- amorphous carbon-doped silicon oxide (SiCOH) with a methyl/Si molar ratio of two thirds (represented by Si27C18O45H54), one NH3 molecule, at one cell's bottleneck, centred 2.18 Å from the nearest atom of the undisturbed glass, closest contact H to H 2.12 Å: PBE0-D3(BJ) on r²SCAN+rVV10 geometries (remark: not checked against measurements; the glass is a bond-switching model) activation energy for permeation, from the gas phase to the top of the easiest path through the glass -0.17 eV, activation energy for diffusion, from the most stable site to the top of the easiest path through the glass 0.18 eV
- clean TiN(100), adsorbed product of the step MoO2Cl2 → MoO2Cl* + Cl*, coverage 0.86 per nm²: r²SCAN on r²SCAN+rVV10 geometries (remark: the product may have lower forms) Φ (with adsorbate) 4.28 eV
- monoclinic (P21/c) ZrO2 with Mn on 3.12% of the cation sites and compensating vacancies on 1.56% of the O sites, stress-free, one quasi-random Zr31MnO63 cell: r²SCAN+rVV10 mean static dielectric constant at fixed strain 19.4, lowest principal low-frequency permittivity at constant strain, electronic plus ionic 16.2, middle eigenvalue of the static dielectric tensor at fixed strain 20.4, largest principal static εr at constant strain 21.6
- InGaZnO4 (indium gallium zinc oxide) [P2/m, monoclinic], zinc antisite on the gallium site, with its cations ordered, net spin 2 μB at charge +1 and 1 μB at charge 0, in a metastable form at charge +1: HISS (remark: from an extrapolated curve; such values missed their lab check) lattice relaxation energy in charge state +1, starting from the relaxed structure of charge state 0 1.02 eV, Huang-Rhys parameter for charge state +1, from the relaxed geometry of charge state 0 34
- surface reaction Al(CH3)2* + CoCl2* ⟶ Al(CH3)2Cl* + CoCl* on the Al/Co-terminated CoAl(110) slab: harmonic transition-state theory on r²SCAN+rVV10//rev-vdW-DF2 (remark: the same calculation in rev-vdW-DF2 missed its lab check on barriers; the energy of spin polarization is rev-vdW-DF2's; the program warned about an electronic state; the saddle has no imaginary mode on a rigid slab; close to its periodic image, so may depend on the cell's size; may be too high, as its change with spin is borrowed; a lower path, on which other bonds change too, may exist; the barrier may be too low, as DFT didn't follow the whole path; the slab's lower magnetic state isn't used) base-10 logarithm of the per-site reverse rate constant in s⁻¹ at 300 °C and unit coverages 5.5
- gaseous ZnCl(dmp)⁺, doublet, cation of: chloro(3-dimethylaminopropyl)zinc: ωB97X-D3(BJ) r(Zn-Cl) 2.076 Å, distance between the central Zn atom and a coordinating C atom 2.313 Å, r(Zn-N) 1.989 Å, θ_C-Zn-Cl 119 deg, θ_C-Zn-N 87 deg, θ_Cl-Zn-N 154 deg
- Al–Me-amd bond scission in Al(Me-amd)(C2H5)2* to Al(C2H5)2* + Me-amd* on the Al/Ir-terminated IrAl(110) slab, Me-amd: N,N'-dimethylacetamidinate: optB88-vdW//rev-vdW-DF2 (remark: the same calculation in rev-vdW-DF2 missed its lab check) activation barrier relative to the adsorbed reactant 0.21 eV, transition-state level on the energy profile, with the gas-phase reactant as zero -1.95 eV
- gaseous TeH, name: tellurium monohydride: CCSD(T)//ωB97X-D3(BJ) AEA 2.00 eV
- F-substituted hydroxylated hexagonal La2O3(0001) (rearranged OH termination, 0.8 OH replaced per nm²), reaction OH(surface) + 1/2 F2(g) → F(surface) + 1/2 O2(g) + 1/2 H2(g), 1.20 nm² cell: HSE06//r²SCAN+rVV10 (remark: not checked against measurements) integral reaction energy at this coverage, averaged from zero coverage -1.25 eV
- amorphous indium-gallium oxide (1:5 In:Ga), Ga atom (bonded to 5 O at 1.86 to 2.09 Å), defect-free, quenched sample 1: LAK on r²SCAN geometries (remark: such values missed their lab check; a learned potential made the glass) C_Q (e²qQ/h) of ⁷¹Ga 19.4 MHz
- gas-phase reaction [In(OiPr)3]2 → 2 In(OiPr)3: ωB97M-V//PBE0-D3(BJ) (remark: not checked against measurements) dissociation enthalpy at 298 K 236.9 kJ/mol, ΔG_rxn at 298 K and 1 bar 179 kJ/mol, ΔG_rxn at 500 K and 1 bar 139 kJ/mol, ΔG_rxn at 700 K and 1 bar 99 kJ/mol
- gaseous SnMe3(GeH3)⁻, doublet, anion of: (germyl)trimethyltin: ωB97X-D3(BJ) (remark: the ion is at best metastable) highest methyl ligand spin population (Hirshfeld) 0.19, Hirshfeld spin population on the germyl ligand 0.39